1. a shorted capacitor of polar (Pca21) ZrO2 (111) between Ru(0001) electrodes, 6 cation planes thick, hcp Ru strained to fit the film, abrupt single-domain model, polarization counted from cubic fluorite, with 1/2 O removed and 1/2 F added for each outermost cation at its top interface, polarized away from the top interface, at the interface that the polarization points toward: r2SCAN+rVV10 (remark: not checked against measurements) distance from the film's outermost cations to the electrode's first plane 2.78 Å, buckling of the electrode's first plane 0.15 Å, Bader charge of the nearer half of the electrode -0.81 e/nm², mean Bader charge of the film's outermost O -1.27 e, greatest height of the film's O beyond its outermost cations 0.78 Å